DFT results

Compound & Symmetry & Theory & net spin moment [Bohr magnetons per atom] \\
\hline
scheelite-type calcium molybdate & I4$_1$/a & PBE0 & 0.0 \\